We ran r2SCAN+rVV10 on a neutral V_Cu center in YCu2ScTe4 in #82 and found that its vacancy-induced Δμ_tot is 0.00 μB.
When a neutral Pt vacancy in LiPt7 in Fm-3m is calculated with DFT (LDA), the vacancy-induced Δμ_tot is 0.00 μB.
We ran DFT-r2SCAN on a neutral S vacancy in Cu3SbS3 in P212121 and found that its vacancy-induced Δμ_tot is 0.00 μB.
We ran r2SCAN+rVV10 on a neutral V_Zn center in MgCdZn2Te4 in #82 and found that its vacancy-induced Δμ_tot is 0.00 μB.
When a neutral V_Cu center in tetragonal chalcocite (copper(I) sulfide) is calculated with DFT-r2SCAN, the vacancy-induced Δμ_tot is 0.00 μB.
We ran DFT-r2SCAN on a neutral N vacancy in Ti6Ga2N in P-3m1 and found that its vacancy-induced Δμ_tot is 0.00 μB.
When a neutral V_N center in NdBN in #63 is calculated with DFT-r2SCAN (remark: 4f moments left out), the vacancy-induced Δμ_tot is 0.00 μB.
We ran DFT-r2SCAN on a neutral Se vacancy in Zn2SiSe4 in I-4 and found that its vacancy-induced Δμ_tot is 0.00 μB.
When a neutral O vacancy in perovskite SrIrO3 in Pnma is calculated with DFT-r2SCAN, the vacancy-induced Δμ_tot is -0.02 μB.
When a neutral O vacancy in InRu2O6 in P-3m1 is calculated with DFT-r2SCAN, the vacancy-induced Δμ_tot is 0.00 μB.
When a neutral V_Y center in Y2Rh3Sn5 in #36 is calculated with DFT-r2SCAN, the vacancy-induced Δμ_tot is 0.00 μB.
When a neutral V_N center in antiperovskite Fe3PtN is calculated with DFT-r2SCAN, the vacancy-induced Δμ_tot is 0.82 μB.
When a neutral V_Ni center in CoNiPt2 in #123 is calculated with DFT-r2SCAN, the vacancy-induced Δμ_tot is -0.73 μB.
When a neutral V_O center in perovskite NdNiO3 in #62 is calculated with DFT-r2SCAN (remark: 4f moments left out), the vacancy-induced Δμ_tot is 2 μB.
We ran r2SCANh on a neutral V_O center in pyrochlore erbium titanate (remark: 4f moments left out) and found that its vacancy-induced Δμ_tot is 0.00 μB.
We ran DFT-r2SCAN on a neutral V_Si center in ZnSiSbP in #24 (remark: unsure) and found that its vacancy-induced Δμ_tot is 0.00 μB.